[PET-OMat-S (machine-learned potential)] MoAl (space group Cmme): mean atomic volume = 15.8 Å³/atom
[PBE0] ordered In0.25Al0.75Sb0.5As0.5 (space group Amm2): theoretical band gap = 1.67 eV